- triclinic Rb2SSb2Se2Te (P1, no. 1): PET-OMAD-S (machine-learned potential) (remark: doubtful: the cell and its end members may not have kept one structure) E$_{mix}$ (ref. Rb$_2$Sb$_2$SSe$_3$ and Rb$_2$Sb$_2$STe$_3$, both P1) 4.279 meV atom⁻¹